DFT results

Q: What does optB86b-vdW give for a neutral missing Se atom in NbSe<sub>2</sub> (niobium(IV) selenide) (P6<sub>3</sub>/mmc) (24-atom host supercell) (remark: doubtful)?
A: The DOS near E<sub>F</sub> (about ±0.4 eV) is 0.582 states/eV per atom.

Task: estimate the PBEsol result for Co substituting for Ir in IrAgSi<sub>2</sub> (Pmn2<sub>1</sub>) (12.5% Co-doped).
Answer: DOS near E<sub>F</sub> (about ±0.4 eV) 0.358 states/eV per atom